First-principles data

PdTeS (P-1, #2) by r2SCAN+rVV10 -> average volume per atom 23.2 Å³/atom
ScCo<sub>2</sub>Si<sub>2</sub> (P4/nmm, #129) by r2SCAN -> crystallographic density D<sub>x</sub> 5.44 g/cm³, energy above the lowest-energy combination of other phases 75 meV/atom, crystal binding energy relative to isolated atoms 5.21 eV atom⁻¹, DOS at E<sub>F</sub> 0.69 per eV per atom